DFT results

Crystal & System & Method & Rise of the GeH (at 10.2 fs) [Å] & Rise of the GeH (at 21.53 fs) [Å] & Rise of the GeH (at 34.14 fs) [Å] & Rise of the GeH (at 49.46 fs) [Å] & Rise of the GeH (at 67.21 fs) [Å] & Rise of the GeH (at 87.93 fs) [Å] \\
\hline
H/Si$_{0.5}$Ge$_{0.5}$(100)-(2×1) at a coverage of 1 H per dimer atom & recoil ejection of GeH from the surface, recoil: 9.832 eV to whole GeH, direction: outward normal, Ge-Si bonds to surface: 3, depth of group's Ge below highest atom: 1.49 Å, cell: 1.22 nm², temperature: 0 K, one trajectory & r²SCAN molecular dynamics & 0.51 & 1.03 & 1.52 & 2.01 & 2.51 & 3.00 \\